DFT-HSE06 predicts that the hexagonal ordered LaAs0.5Sb0.5 (11-20) surface [P63/mmc] (4.4 Å film) has a conduction band minimum below the vacuum level of 2.84 eV.
r²SCAN+rVV10 predicts that the (001) face of monoclinic KHgS (potassium mercury sulfide) [C2/m] (7.1 Å film) has a conduction band minimum below the vacuum level of 1.84 eV.